First-principles data

At the r2SCAN meta-GGA level, Ta3C2 in R-3m shows a mass per unit volume of 14.81 g/cc, an E_hull (compound itself excluded from the hull) of 3 meV atom⁻¹, a cohesive energy (E_coh) of 8.53 eV per atom and a D(E_F) of 0.24 per eV per atom. At the r2SCAN meta-GGA level, Bi2Ag4Ca4O9 in P-3 (spin polarization neglected) shows a mass per unit volume of 6.31 g/cc, a cohesive energy (E_coh) of 4.32 eV per atom and a D(E_F) of 0.106 per eV per atom. At the vdW-DF-cx level, MgNb2N2 in R-3m (no spin) shows a mass per unit volume of 6.51 g/cc and a D(E_F) of 0.227 per eV per atom. At the r2SCAN meta-GGA level, Al2MgTe2O10 in P4_2/mnm shows a mass per unit volume of 5.42 g/cc, an E_hull (compound itself excluded from the hull) of 24 meV atom⁻¹ and a cohesive energy (E_coh) of 4.90 eV per atom.